Calculated properties

## LiGaN<sub>4</sub>H<sub>8</sub> [#14]
r²SCAN+rVV10 results
bandgap pressure coefficient α<sub>P</sub>: 137 meV/GPa
calculated band-gap deformation potential dE_g/d ln V: -2.52 eV
calculated slope of the minimum direct gap vs. ln(V/V<sub>0</sub>): -2.52 eV
bulk modulus: 18.4 GPa

## yttrium rhodium antimonide (YRh<sub>2</sub>Sb) [#11]
DFT-r2SCAN results
imaginary part of the interband dielectric function at 0.5 eV: 50
imaginary part of the interband dielectric function at 0.75 eV: 21
imaginary part of the interband dielectric function at 1 eV: 19
imaginary part of the interband dielectric function at 1.25 eV: 21
imaginary part of the interband dielectric function at 1.5 eV: 18
imaginary part of the interband dielectric function at 2 eV: 15

## Y<sub>2</sub>Sc<sub>5</sub> intermetallic [#12]
DFT-r2SCAN results
avg. Bader charge (Y): 0.40 e
avg. Bader charge (Sc): -0.14 e

## LaPdCuAl<sub>2</sub> intermetallic [#129]
DFT-r2SCAN results
remark: metallic, and in good metals electrons carry most of the heat
bulk modulus divided by modulus of rigidity: 2.88
longitudinal acoustic velocity: 4.63 km s⁻¹
transverse elastic wave velocity v<sub>t</sub>: 2.26 km s⁻¹
average speed of sound: 2.53 km s⁻¹
Θ<sub>D</sub>: 282 K
minimum lattice thermal conductivity: 0.71 W m⁻¹ K⁻¹

## Ta<sub>6</sub>RuRh intermetallic [#139]
DFT-r2SCAN results
σ<sub>abs</sub>/V for a small spherical nanoparticle in water at λ = 400–700 nm: 13 μm²/μm³
σ<sub>abs</sub>/V for a small spherical nanoparticle in water at λ = 700–1350 nm: 3.6 μm²/μm³

## double perovskite ScNaCs<sub>2</sub>Cl<sub>6</sub>
r²SCAN+rVV10 shifted to the HSE06 gap results
refractive index in the long-wavelength limit: 1.71
electronic contribution to the dielectric constant: 2.93
n(589 nm): 1.74
Abbe number V<sub>d</sub>: 39
photon energy at which the direct absorption coefficient reaches 1 μm⁻¹: 5.66 eV
calculated energy difference ΔE (absorption onset minus band gap): 0.12 eV

## ScAuZnGa [F-43m]
DFT-r2SCAN results
reflectivity for light of wavelength 450 nm: 59 %
reflectivity for light of wavelength 550 nm: 57 %
reflectivity for light of wavelength 633 nm: 65 %
reflectivity for light of wavelength 650 nm: 66 %

## BaZn<sub>2</sub>GaSn intermetallic [#107]
DFT-r2SCAN results
compression modulus: 51 GPa

## La<sub>8</sub>CoNi<sub>2</sub>Ir intermetallic [#10]
DFT-r2SCAN results
σ<sub>abs</sub>/V for a small spherical nanoparticle in water at λ = 400–700 nm: 17 μm²/μm³
σ<sub>abs</sub>/V for a small spherical nanoparticle in water at λ = 700–1350 nm: 5.4 μm²/μm³

## lanthanum copper gallium germanide (La<sub>2</sub>Cu<sub>3</sub>Ga<sub>4</sub>Ge) [#115]
DFT-r2SCAN results
avg. Bader charge (La): 1.50 e
avg. Bader charge (Cu): -0.53 e
avg. Bader charge (Ga): -0.20 e
avg. Bader charge (Ge): -0.60 e

## Y8RuPd2 [C2/m]
DFT-r2SCAN results
Drude plasma frequency: 2.33 eV
rms band velocity at the Fermi level: 2.39 ×10⁵ m/s
bulk resistivity × electron mean free path: 22.9 ×10⁻¹⁶ Ω m²
plasma frequency along the direction where it is lowest: 1.88 eV
ω<sub>p</sub>,max: 2.87 eV
best-axis ρλ: 15.3 ×10⁻¹⁶ Ω m²

## Ti5P3 [Pnma]
DFT-r2SCAN results
enthalpy of formation: -1.22 eV/atom

## AgCsH<sub>2</sub>Cl<sub>4</sub> [#23]
r²SCAN + spin-orbit coupling results
spin splitting of the valence band: 23 meV
energy separation of the spin-split conduction bands: 0.00 meV

## C13H9Cu2IN4 [P21/m]
r²SCAN+rVV10 results
3d-projected electron count per Cu site in the occupied bands: 9.7
band center ε_3d − E<sub>VBM</sub> of occupied Cu states: -1.35 eV
2p-projected electron count per C site in the occupied bands: 2.5
band center ε_2p − E<sub>VBM</sub> of occupied C states: -5.93 eV
2p-projected electron count per N site in the occupied bands: 3.3
band center ε_2p − E<sub>VBM</sub> of occupied N states: -5.77 eV

## lanthanum nickel silicide (La<sub>3</sub>Ni<sub>4</sub>Si<sub>2</sub>) [#12]
DFT-r2SCAN results
σ<sub>abs</sub>/V for a small spherical nanoparticle in water at λ = 400–700 nm: 17 μm²/μm³
σ<sub>abs</sub>/V for a small spherical nanoparticle in water at λ = 700–1350 nm: 5.8 μm²/μm³

## Co2IrPt [R-3m]
DFT-r2SCAN results
3d-projected electron count per Co site in the occupied bands: 7.7
band center ε_3d − E<sub>F</sub> of occupied Co states: -2.69 eV
5d-projected electron count per Ir site in the occupied bands: 8.0
band center ε_5d − E<sub>F</sub> of occupied Ir states: -3.58 eV
5d-projected electron count per Pt site in the occupied bands: 9.0
band center ε_5d − E<sub>F</sub> of occupied Pt states: -4.11 eV

## CrRhPt<sub>4</sub> intermetallic [#70]
DFT-r2SCAN results
PDOS(E<sub>F</sub>) of chromium 3d orbitals per eV per atom of Cr: 1.18
PDOS(E<sub>F</sub>) of rhodium 4d orbitals per eV per atom of Rh: 2.22
PDOS(E<sub>F</sub>) of platinum 5d orbitals per eV per atom of Pt: 1.12

## Ca<sub>6</sub>PS<sub>4</sub> [#63]
DFT-r2SCAN results
elastic stiffness constant C<sub>11</sub>: 112 GPa
elastic stiffness constant C<sub>12</sub>: 34.2 GPa
elastic stiffness constant C<sub>13</sub>: 26.2 GPa
elastic stiffness constant C<sub>22</sub>: 93.3 GPa
elastic stiffness constant C<sub>23</sub>: 29.9 GPa
elastic stiffness constant C<sub>33</sub>: 90.5 GPa

## Ni<sub>3</sub>PdZn<sub>4</sub> intermetallic [#166]
DFT-r2SCAN results
remark: elastically unstable
elastic stiffness constant C<sub>11</sub>: 269 GPa
elastic stiffness constant C<sub>12</sub>: 127 GPa
elastic stiffness constant C<sub>13</sub>: 97.4 GPa
elastic stiffness constant C<sub>33</sub>: 294 GPa
elastic stiffness constant C<sub>44</sub>: 23.3 GPa
elastic stiffness constant C<sub>14</sub>: -56.7 GPa

## SrHg<sub>3</sub> intermetallic [#194]
DFT-r2SCAN results
ρλ along the worst axis: 15.9 ×10⁻¹⁶ Ω m²

## cesium potassium neptunium oxide (CsKNpO<sub>4</sub>) [#107]
DFT-r2SCAN results
enthalpy of formation: -2.70 eV/atom

## strontium cerium oxide (Sr<sub>2</sub>CeO<sub>4</sub>) [#55]
DFT-r2SCAN results
compression modulus: 103 GPa

## ZrHf<sub>3</sub>As<sub>2</sub>P<sub>2</sub> [#156]
DFT-r2SCAN results
PDOS(E<sub>F</sub>) of hafnium 5d orbitals per eV per atom of Hf: 0.40
PDOS(E<sub>F</sub>) of zirconium 4d orbitals per eV per atom of Zr: 0.47
PDOS(E<sub>F</sub>) of arsenic 4s orbitals per eV per atom of As: 0.005
PDOS(E<sub>F</sub>) of arsenic 4p orbitals per eV per atom of As: 0.040
PDOS(E<sub>F</sub>) of phosphorus 3p orbitals per eV per atom of P: 0.029

## Rb3Ag2CaBr9 [P-3m1]
r²SCAN+rVV10 results
density of electronic states at ε<sub>F</sub>: 0.26 per eV per atom